Computed values

At the TPSS level, In6BiSb2Te2Se [C2/m] (remark: doubtful: it includes the strain energy of another functional's geometry) shows an In6Sb3Te2Se–In6Bi3Te2Se mixing energy (C2/m endmembers as reference) of -0.466 meV/atom.